spinel ZnIn2O4 in Fd-3m, neutral Zn vacancy, 28-atom cell, from the pure elements; GGA-PBE; formation enthalpy: 6.14 eV
trigonal TiZr₃SSe₇ in P3m1, neutral Se vacancy (site 3 of 7), 36-atom simulation cell, with respect to the elemental phases; PET-MAD-S 1.6 (machine-learned potential) (remark: doubtful: it includes the strain energy of another functional's geometry); formation enthalpy: 2.78 eV
hexagonal In₂Bi in P6₃/mmc, neutral In vacancy (11-fold site), 36-site supercell, μ_In at the In-rich limit; DFT-LDA; formation enthalpy: 0.50 eV
hexagonal ordered W₀.₅Mo₀.₅O₂ in P-6m2, neutral Mo vacancy, 24-atom simulation cell, with respect to the elemental phases; PBE+D3(BJ); formation enthalpy: 6.03 eV
cubic Mg₃Pt₂Al in Fd-3m, neutral Mg vacancy, 24-atom simulation cell, with respect to the elemental phases; PET-OMat-S (machine-learned potential); formation enthalpy: 1.81 eV
hexagonal MoSeTe in P-6m2, neutral antisite Te on the Mo sublattice (next to 6 Se), 24-atom simulation cell, with respect to the elemental phases; DFT-LDA; formation enthalpy: 4.53 eV
MoPO5 in P4/n, neutral P-on-Mo antisite, 28-atom cell, from the pure elements; GGA-PBE (remark: doubtful: it includes the strain energy of another functional's geometry); formation enthalpy: 2.23 eV
Pt3PdGe2Si2 in Pm, neutral Ge vacancy (next to 1 Pd, 5 Pt and 2 Si), 32-atom cell, from the pure elements; SevenNet-l3i5 (machine-learned potential); formation enthalpy: 1.06 eV
perovskite-type RbNbO₃ in Amm2, neutral Rb vacancy, 30-atom simulation cell, with respect to the elemental phases; MACE-MPA-0 (machine-learned potential); formation enthalpy: 3.33 eV
TaMoS4 in P-6m2, neutral S vacancy (next to 3 Ta), 24-atom cell, from the pure elements; PET-MAD-S 1.6 (machine-learned potential) (remark: doubtful: it includes the strain energy of another functional's geometry); formation enthalpy: 3.28 eV
trigonal ScInAl₂N₄ in P3m1, neutral N vacancy (next to 3 Al and 1 Sc), 32-atom simulation cell, with respect to the elemental phases; r2SCAN meta-GGA; formation enthalpy: 5.05 eV
tetragonal Hf₂V₂GeSi in P4mm, neutral H in an interstitial position, 24-atom simulation cell, with respect to the elemental phases; GGA-PBE; formation enthalpy: -0.25 eV
trigonal HfZrS₂Te₂ in P3m1, neutral antisite Hf on the Zr sublattice, 24-atom simulation cell, with respect to the elemental phases; PBE+D3(BJ); formation enthalpy: 0.10 eV
TaNbN2 in P-6m2, neutral N vacancy, 36-atom cell, from the pure elements; GGA-PBE (remark: doubtful: it includes the strain energy of another functional's geometry); formation enthalpy: 2.66 eV
orthorhombic InGaPSb in Pmm2, neutral antisite P on the Sb sublattice, -1.6% biaxial strain in the (001) plane of the ordered structure, 32-atom supercell, referenced to the pure elements; GGA-PBE; formation enthalpy: -0.52 eV
orthorhombic TaWMo₂S₈ in Pmm2, neutral antisite Mo on the S sublattice (next to 2 Mo and 1 W), 24-atom simulation cell, with respect to the elemental phases; MACE-MPA-0 (machine-learned potential) (remark: doubtful: it includes the strain energy of another functional's geometry); formation enthalpy: 4.23 eV
tetragonal RuNiAgAl₂ in I4mm, neutral antisite Al on the Ag sublattice, 25-atom simulation cell, with respect to the elemental phases; GGA-PBE; formation enthalpy: -1.81 eV
WMo3N4 in P-3m1, neutral W vacancy, 32-atom cell, from the pure elements; SevenNet-0 (machine-learned potential); formation enthalpy: 0.57 eV
tetragonal Pt₅ZnP in P4/mmm, neutral antisite Zn on the P sublattice, 28-atom simulation cell, with respect to the elemental phases; GGA-PBE; formation enthalpy: 1.85 eV
monoclinic MgCdZnO₃ in P2₁/m, neutral F in an interstitial position, 24-atom simulation cell, with respect to the elemental phases; SevenNet-l3i5+D3(BJ) (machine-learned potential) (remark: doubtful: the cell, or its vacuum, may be too small for this result); formation enthalpy: 0.75 eV
ZnCdSe2 in R3m, neutral Zn vacancy, 28-atom cell, from the pure elements; GGA-PBE (remark: doubtful: it includes the strain energy of another functional's geometry); formation enthalpy: 2.96 eV
ordered Hf₀.₅Zr₀.₅Se₂, neutral Hf vacancy in a sheet, 24-atom simulation cell, with respect to the elemental phases; PET-OMat-S (machine-learned potential); formation enthalpy: 6.43 eV
rhombohedral Zr₃CN in R-3, neutral C interstitial, 30-atom simulation cell, with respect to the elemental phases; GGA-PBE (remark: doubtful: it includes the strain energy of another functional's geometry); formation enthalpy: -1.46 eV
hexagonal TiB₂, neutral N in an interstitial position, 24-site supercell, μ_Ti at the Ti-rich limit; RPBE (remark: doubtful: it includes the strain energy of another functional's geometry); formation enthalpy: 5.23 eV